BaCuZrO4 in I4mm, at a pressure of 8 GPa; GGA-PBEsol; volume: 13 Å3/atom
rutile SnO2 in P42/mnm, -3% uniaxial strain along [001]; GGA-PBE; lowest optical phonon frequency at Γ (imaginary shown as negative): 105.4 cm-1
ordered GaTe0.5Se0.5 in P-6m2, -2% [1-100] uniaxial strain; PBE+D3(BJ) (remark: doubtful: the gap is so narrow that the bands may be inverted); conduction-band effective mass: 0.07 mₑ
Mg5S4Se in R3m; PET-OMAD-S (machine-learned potential); volume: 23 Å3/atom
ordered Sn0.5Ge0.5Te in P4/mmm, (100) in-plane biaxial strain of +2%, no out-of-plane cell relaxation; GGA-PBEsol; lowest optical phonon frequency at Γ (imaginary shown as negative): -102.5 cm-1
LiRuIn2 in Fm-3m, +1.5% (110) biaxial strain; r²SCAN; average DOS within approximately ±0.2 eV of the Fermi level: 0.479 states/eV per atom; mean magnitude of the group velocity on the Fermi surface: 6.669 10⁵ m/s
GaBiAl2O6 in Pm; RPBE; conduction-band effective mass: 2.67 mₑ
PbAs2S4 in Pnma, at a pressure of 2 GPa; GGA-PBE; directional harmonic mean hole mass ⟨1/mh*⟩⁻¹: 0.723 mₑ